First-principles data

r2SCAN gives an In atom (bonded to 5 O; 3.82 Å from the defect) at an O vacancy holding one H (charge +1; as H on metal; the missing O was bonded to 4 In; nearest metals In at 1.8 Å, In at 2.6 Å, In at 2.6 Å, In at 3.6 Å and In at 3.6 Å) in amorphous In2O3 (remark: such values missed their lab check, which had only other elements; a learned potential made the glass; includes a lasting rearrangement of the glass) a ¹¹⁵In NMR quadrupolar coupling parameter C_Q of 142 MHz and an EFG asymmetry parameter η of 0.75.
HSE06 on r²SCAN geometries gives an In atom (with a share of the trapped electrons; neighbours O at 2.15, 2.16, 2.16, 2.27 and 2.52 Å; nearest metal In at 3.09 Å; 1.73 Å from the defect) at an O vacancy (charge 0; the missing O was bonded to 3 In and 1 Zn; nearest metals In at 1.7 Å, In at 2.1 Å, Zn at 2.4 Å, In at 2.7 Å and Zn at 3.1 Å) in amorphous In-Ga-Zn-O (In:Ga:Zn = 4:2:3) (remark: such values missed their lab check, which had only other elements; a learned potential made the glass; it may ionize in a larger cell) a ¹¹⁵In NMR quadrupolar coupling parameter C_Q of 119 MHz and an EFG asymmetry parameter η of 0.81.
r2SCAN predicts that an In atom (bonded to 6 O; 3.28 Å from the defect) at interstitial H (charge -1; as a hydroxyl; nearest metals Ga at 2.5 Å, Ga at 2.5 Å, Zn at 2.6 Å, Zn at 3.0 Å and In at 3.3 Å) in amorphous InGaZnO4 (remark: such values missed their lab check, which had only other elements; a learned potential made the glass; it may ionize in a larger cell; metals trap two of the electrons, and in HSE06 such forms are almost never as stable as charge +1; includes a lasting rearrangement of the glass) has a ¹¹⁵In NMR quadrupolar coupling parameter C_Q of -207 MHz and an EFG asymmetry parameter η of 0.14.
HSE06 on r²SCAN geometries predicts that an In atom (bonded to 6 O at 2.07 to 2.49 Å) in amorphous In-Ga-Zn-O (In:Ga:Zn = 3:1:2) (quenched, defect-free, sample ID 3) (remark: such values missed their lab check, which had only other elements; a learned potential made the glass) has a ¹¹⁵In NMR quadrupolar coupling parameter C_Q of 295 MHz.
LAK on r²SCAN geometries predicts that an In atom (bonded to 5 O; 3.66 Å from the defect) at an O vacancy holding one H (charge +1; as H on metal; the missing O was bonded to 1 In and 2 Ga; nearest metals Ga at 2.1 Å, In at 2.3 Å, Ga at 2.7 Å, Ga at 3.3 Å and In at 3.5 Å) in amorphous indium gallium oxide with an atomic In:Ga ratio of 3:1 (remark: such values missed their lab check, which had only other elements; a learned potential made the glass) has a ¹¹⁵In NMR quadrupolar coupling parameter C_Q of 314 MHz.
r2SCAN predicts that an In atom (bonded to 6 O at 2.11 to 2.44 Å) (the lower in coupling of 2 such) in amorphous In-Ga-Zn-O (In:Ga:Zn = 2:1:1) (quenched, defect-free, sample ID 4) (remark: such values missed their lab check, which had only other elements; a learned potential made the glass) has a ¹¹⁵In NMR quadrupolar coupling parameter C_Q of -156 MHz and an EFG asymmetry parameter η of 0.78.
r2SCAN predicts that an In atom (bonded to 5 O at 2.08 to 2.21 Å) in amorphous indium gallium oxide with an atomic In:Ga ratio of 1:1 (quenched, defect-free, sample ID 4) (remark: such values missed their lab check, which had only other elements; a learned potential made the glass) has a ¹¹⁵In NMR quadrupolar coupling parameter C_Q of 167 MHz and an EFG asymmetry parameter η of 0.57.
LAK on r²SCAN geometries predicts that an In atom (bonded to 5 O and 1 H; to 6 O without the defect; 1.98 Å from the defect) at an O vacancy holding one H (charge +1; as H on metal; the missing O was bonded to 2 In, 1 Ga and 1 Zn; nearest metals In at 2.0 Å, In at 2.2 Å, Zn at 2.5 Å, Ga at 2.8 Å and Zn at 3.6 Å) in amorphous In-Ga-Zn-O (In:Ga:Zn = 5:1:3) (remark: such values missed their lab check, which had only other elements; a learned potential made the glass; the structure isn't a minimum in HSE06) has a ¹¹⁵In NMR quadrupolar coupling parameter C_Q of -146 MHz.
HSE06 on r²SCAN geometries predicts that an In atom (neighbours O at 2.03, 2.09, 2.13, 2.19 and 2.30 Å; nearest metal Ga at 2.83 Å; 2.17 Å from the defect) at an O vacancy (charge +2; the missing O was bonded to 1 In and 2 Ga; nearest metals In at 2.2 Å, Ga at 2.7 Å, Ga at 2.8 Å, In at 3.3 Å and Ga at 3.5 Å) in amorphous In-Ga-Zn-O (In:Ga:Zn = 1:4:1) (remark: such values missed their lab check, which had only other elements; a learned potential made the glass) has a ¹¹⁵In NMR quadrupolar coupling parameter C_Q of -328 MHz and an EFG asymmetry parameter η of 0.59.
LAK on r²SCAN geometries predicts that an In atom (bonded to 6 O; to 5 O without the defect; 1.95 Å from the defect) at an O vacancy (charge +2; the missing O was bonded to 2 In and 2 Zn; nearest metals In at 2.0 Å, Zn at 2.3 Å, Zn at 2.3 Å, In at 3.0 Å and Zn at 3.4 Å) in amorphous In-Ga-Zn-O (In:Ga:Zn = 3:1:1) (remark: such values missed their lab check, which had only other elements; a learned potential made the glass; includes a lasting rearrangement of the glass) has a ¹¹⁵In NMR quadrupolar coupling parameter C_Q of -283 MHz.
r²SCAN with semicore states gives an In atom (bonded to 5 O at 2.04 to 2.19 Å) in amorphous In-Ga oxide (In:Ga = 1:2) (defect-free, quenched sample 2) (remark: such values missed their lab check, which had only other elements; a learned potential made the glass) a ¹¹⁵In NMR quadrupolar coupling parameter C_Q of 349 MHz.
r²SCAN with semicore states predicts that an In atom (bonded to 6 O at 2.09 to 2.28 Å) in amorphous indium zinc oxide with an atomic In:Zn ratio of 1:1 (quenched, defect-free, sample ID 3) (remark: such values missed their lab check, which had only other elements; a learned potential made the glass; the sign means little, as η is near 1) has a ¹¹⁵In NMR quadrupolar coupling parameter C_Q of -139 MHz.